According to DFT-PBEsol, a C-for-B substitution (C(B)) in cubic Mn2Co21B6 (Fm-3m) (1-in-6 replacement) has a mean density of states in a window of roughly ±0.4 eV centred on EF of 1.215 states/eV per atom, a spin polarisation near the Fermi level of -17.87 %, a total spin moment ms of the cell of 24.64 μ_B and a maximum spin magnetic moment on a single atom of 2.446 μ_B.

At the HSEsol level, a Pb-for-Al substitution (Pb(Al)) (site 1 of 2) in tetragonal Ni4ZnAl3 (P4/mmm) (1-in-12 replacement) shows a mean density of states in a window of roughly ±0.4 eV centred on EF of 0.296 states/eV per atom.

According to DFT-r2SCAN, monoclinic Ni2BiSbAs2 (P2_1) has a mean density of states in a window of roughly ±0.4 eV centred on EF of 0.385 states/eV per atom.

At the DFT-HSE06 level, a neutral Zr monovacancy (V(Zr)) (15-fold site) in orthorhombic MgZr3N (Cmcm) (30-atom supercell) shows a mean density of states in a window of roughly ±0.4 eV centred on EF of 0.489 states/eV per atom.

According to DFT-r2SCAN, a neutral Pd monovacancy (V(Pd)) (site 2 of 5) in tetragonal YTi3Pd12 (P4/mmm) (32-atom supercell) has a mean density of states in a window of roughly ±0.4 eV centred on EF of 0.232 states/eV per atom.

At the vdW-DF2 level, a neutral Mo monovacancy (V(Mo)) (next to 2 Mo, 4 Nb and 2 Ta) in tetragonal TaNb2Mo5 (I4/mmm) (32-atom supercell) shows a mean density of states in a window of roughly ±0.4 eV centred on EF of 0.711 states/eV per atom.

According to DFT-HSE06, Ti2TaNbC2 (P3m1) has a mean density of states in a window of roughly ±0.4 eV centred on EF of 0.514 states/eV per atom.

At the DFT-r2SCAN level, a neutral Mo-on-Hf antisite in HfTiMo2N2 (Pm) (24-atom cell) shows a mean density of states in a window of roughly ±0.4 eV centred on EF of 0.492 states/eV per atom.

At the DFT-HSE06 level, Ni substituting for Sn in IrSn2 (Fm-3m) (1 in 16) shows a mean density of states in a window of roughly ±0.4 eV centred on EF of 0.411 states/eV per atom.

At the OFR2 level, Al substituting for Co in C15 TiCo2 (Fd-3m) (1 in 16) shows a mean density of states in a window of roughly ±0.4 eV centred on EF of 1.373 states/eV per atom.

According to v2-sregTM, an Ag-for-Al substitution (Ag(Al)) in hexagonal Ti2AlN (P6_3/mmc) (25% Ag doping) has a mean density of states in a window of roughly ±0.4 eV centred on EF of 0.470 states/eV per atom.

According to DFT-HSE06, a neutral Cu-on-La antisite (Cu(La)) (12-fold site) in orthorhombic La3PdCu3 (Imm2) (35-atom supercell) has a mean density of states in a window of roughly ±0.4 eV centred on EF of 0.627 states/eV per atom.

According to DFT-r2SCAN, trigonal Zr3W3Al2C4 (P-3m1) has a mean density of states in a window of roughly ±0.4 eV centred on EF of 0.356 states/eV per atom.

According to DFT-PBEsol, a neutral Ta-on-Ni antisite (Ta(Ni)) in rhombohedral Ta2V3Ni (R-3m) (24-atom supercell) has a mean density of states in a window of roughly ±0.4 eV centred on EF of 0.974 states/eV per atom.

At the DFT-r2SCAN level, tetragonal Y5Ag (P4/mmm) shows a mean density of states in a window of roughly ±0.4 eV centred on EF of 1.445 states/eV per atom.

At the DFT-HSE06 level, a neutral C monovacancy (V(C)) (site 3 of 3) in monoclinic ordered Hf0.875Ti0.125C (C2/m) (32-atom supercell) shows a mean density of states in a window of roughly ±0.4 eV centred on EF of 0.126 states/eV per atom.

At the HSE06+D3(BJ) level, HfPt3Se6Te2 (P3m1) shows a mean density of states in a window of roughly ±0.4 eV centred on EF of 0.177 states/eV per atom.

At the DFT (LDA) level, tetragonal Al (I4/mmm) (remark: doubtful) shows a mean density of states in a window of roughly ±0.4 eV centred on EF of 0.379 states/eV per atom.

At the DFT-PBEsol level, a neutral Zn monovacancy (V(Zn)) in tetragonal Ca2ZnNSb (P4/mmm) (30-atom supercell) shows a mean density of states in a window of roughly ±0.4 eV centred on EF of 0.259 states/eV per atom.

According to DFT-HSE06, a B-for-C substitution (B(C)) in hexagonal Ti6CSb2 (P-62m) (1-in-6 replacement) has a mean density of states in a window of roughly ±0.4 eV centred on EF of 0.539 states/eV per atom.

At the DFT-r2SCAN level, a Cu-for-Mn substitution (Cu(Mn)) in C38-type MnAlGe (1-in-8 replacement) shows a mean density of states in a window of roughly ±0.4 eV centred on EF of 0.365 states/eV per atom, a spin polarisation near the Fermi level of 11.03 %, a total spin moment ms of the cell of 17.96 μ_B and a maximum spin magnetic moment on a single atom of 2.934 μ_B.

According to DFT-PBEsol, a neutral Rh monovacancy (V(Rh)) in monoclinic RhPd3Ge4 (Pm) (32-atom supercell) has a mean density of states in a window of roughly ±0.4 eV centred on EF of 0.284 states/eV per atom.

According to DFT-HSE06, a Pd-for-Cu substitution (Pd(Cu)) in tetragonal RuIrCuAl (P4mm) (1-in-8 replacement) has a mean density of states in a window of roughly ±0.4 eV centred on EF of 0.477 states/eV per atom.

According to HSE12, an Y-for-La substitution (Y(La)) (18-fold site) in tetragonal La2CoPd3Ge4 (P4mm) (1-in-8 replacement) has a mean density of states in a window of roughly ±0.4 eV centred on EF of 0.420 states/eV per atom.

At the DFT-r2SCAN level, V substituting for Mn in MnFePtNi5 (Pmmm) (1 in 4) shows a mean density of states in a window of roughly ±0.4 eV centred on EF of 0.580 states/eV per atom, a spin polarisation near the Fermi level of -31.70 %, a total spin moment ms of the cell of 39.13 μ_B and a maximum spin magnetic moment on a single atom of 3.838 μ_B.

According to DFT-r2SCAN, a neutral Cu-on-Mg antisite (Cu(Mg)) in trigonal Mg3Y3AuAgCu (P3) (27-atom supercell) has a mean density of states in a window of roughly ±0.4 eV centred on EF of 0.743 states/eV per atom.

According to DFT (LDA), HfZrI3BrCl2 (P1) (remark: doubtful) has a mean density of states in a window of roughly ±0.4 eV centred on EF of 0.523 states/eV per atom.

According to DFT-r2SCAN, a neutral In-on-Co antisite (In(Co)) in monoclinic InCoTiS3 (P2_1/m) (36-atom supercell) (remark: doubtful: the average over energy may be far from the value at the Fermi level itself, and can even change the other way) has a mean density of states in a window of roughly ±0.4 eV centred on EF of 0.195 states/eV per atom and a spin polarisation near the Fermi level of -42.60 %.

According to BEEF-vdW, an As-for-Sb substitution (As(Sb)) in monoclinic Zr5TaSb2 (C2/c) (1-in-8 replacement) has a mean density of states in a window of roughly ±0.4 eV centred on EF of 0.850 states/eV per atom.

According to DFT-HSE06, a neutral O vacancy (site 2 of 4) in WV2IrO8 (Imm2) (36-atom cell) has a mean density of states in a window of roughly ±0.4 eV centred on EF of 0.011 states/eV per atom, a total spin moment ms of the cell of 9 μ_B and a maximum spin magnetic moment on a single atom of 1.528 μ_B.

According to DFT-HSE06, rhombohedral LiFePb2O6 (R3) (remark: doubtful: the cells may be in different spin or electronic states, so their differences needn't come from the stated change) has a mean density of states in a window of roughly ±0.4 eV centred on EF of 0.001 states/eV per atom and a maximum spin magnetic moment on a single atom of 4.108 μ_B.

At the MS-PBEl level, a Ni-for-Pt substitution (Ni(Pt)) in cubic V7Pt (Im-3m) (1-in-4 replacement) shows a mean density of states in a window of roughly ±0.4 eV centred on EF of 1.216 states/eV per atom.